| Compound | Symmetry | Theory | K$_{0}$ [GPa] |
|---|---|---|---|
| Hg$_{8}$Zn$_{3}$RhSe$_{12}$ | P1, triclinic | r2SCAN+rVV10 | 58 |
| AgAsSe | Pnma, orthorhombic | r2SCAN | 48 |
| NbNiAl | Amm2 | r2SCAN | 178 |
| BiCd$_{2}$VO$_{6}$ | Cmc2$_{1}$, orthorhombic | r2SCAN | 104 |
| SnTe$_{2}$ | P$\bar{3}$m1, trigonal | r2SCAN+rVV10 | 22 |
| Hf$_{15}$AgSi$_{16}$ | Cm, monoclinic | r2SCAN | 152 |
| SrLa$_{3}$Pt$_{8}$ | R3m, rhombohedral | r2SCAN | 150 |
| NiAs-type RhBi | - | r2SCAN+rVV10 | 135 |
| Na$_{3}$Pd | Fm$\bar{3}$m, cubic | r2SCAN | 22 |
| Heusler Co2FeGe | Fm-3m | r2SCAN | 212 |
| Ca$_{16}$VSi$_{7}$O$_{32}$ | P1, triclinic | r2SCAN | 108 |
| Ta$_{2}$Ni$_{3}$Ru$_{3}$ | P$\bar{6}$m2, hexagonal | r2SCAN | 265 |
| La2SI2 | R-3m | r2SCAN+rVV10 | 28 |
| Y$_{2}$Hf$_{2}$N$_{3}$ | C2/m, monoclinic | PBEsol | 167 |
| Mg3Ni2Ga | Fd-3m | r2SCAN | 87 |
| Tl$_{3}$TaS$_{4}$ | I$\bar{4}$3m, cubic | r2SCAN | 24 |